| formula | symmetry | functional | heat of formation [eV/atom] |
|---|---|---|---|
| Ca2NiRhO6 | C2/m | r²SCAN+U | -1.90 |
| Ag3CuRh2O6 | C2/m | r2SCAN | -0.67 |